Calculated properties

Formula  Space group  Case  Theory  Remark  Result
trigonal Te  -  interstitial Ti atom  HSE  this charge state isn't settled  dNN(Ti–Te) at q = +2 2.81 Å; dNN(Ti–Te) at q = +1 2.64 Å; dNN(Ti–Te) at q = -1 2.65 Å
Ti substituting for Mo adjacent to V_Te in free-standing monolayer 2H-MoTe2  -  -  HSE  such sites, shapes and spins missed their lab check  minimum Ti–Te distance for defect charge +1 2.66 Å; net atomic charge of Ti from Bader analysis, charge state +1 1.43 e; minimum Ti–Te distance for defect charge 0 2.64 Å; net atomic charge of Ti from Bader analysis, charge state 0 1.42 e; minimum Ti–Te distance for defect charge -1 2.65 Å; net atomic charge of Ti from Bader analysis, charge state -1 1.42 e
alpha-As2Te3  -  interstitial Ti atom  r²SCAN+rVV10  this charge state isn't settled  dNN(Ti–Te) at q = +4 2.62 Å; dNN(Ti–As) at q = 0 2.63 Å
alpha-GeTe  R3m  interstitial Ti atom  r²SCAN+rVV10  -  dNN(Ti–Te) at q = +4 2.63 Å; dNN(Ti–Te) at q = +3 2.68 Å